DFT results

LiSiB in F-43m by DFT-HSE06 → E_f 0.24 eV atom⁻¹
KH4Cl5 in P4/nmm by r2SCAN+rVV10 → volumetric mass density 1.53 g/cm³, cohesive energy per atom 2.63 eV atom⁻¹
V2Pt3 in Pmm2 by r2SCAN+D4 (remark: the magnetic order is undecided) → magnetic moment per atom 0.19 μB/atom
W3MnB4 in Pmm2, no spin by DFT-r2SCAN → volumetric mass density 13.74 g/cm³, cohesive energy per atom 6.79 eV atom⁻¹, density of states at the Fermi energy 0.78 per eV per atom
Gd2RhTl8 in P4/mmm by DFT-r2SCAN → magnetic moment per atom 0.00 μB/atom
NaAcTc2O6 in Cmcm by r2SCAN+rVV10 → max. atomic moment 1.48 μB, spontaneous magnetization 0.00 T, min(E_non-FM) − EFM -331 meV per magnetic atom
MoCl2F in C2/m by r2SCAN+rVV10 → calculated bandgap 1.98 eV
chromia in R-3c, transition: Néel by r2SCAN+U fit to orders → Weiss temperature θ from a fit to spin-configuration energies -163 K, spin-wave bandwidth from exchange constants fitted to magnetic orderings 59 meV, magnon speed from a fit to the energies of magnetic configurations 11.8 km/s; vs measured: Curie-Weiss temperature = -485 K (Al2O3 type)